At the revTPSS level, TiMoAl in P3m1 (in the TiCoAl lattice) shows a calculated energy band gap of 0.00 eV.